DFT results

| crystal | system | theory | shortest F(adsorbate)-S(surface) bond length [angstrom] |
|---|---|---|---|
| atomic F on free-standing single-layer WS$_{2}$ | 0.72/nm² coverage | r²SCAN+rVV10 | 1.87 |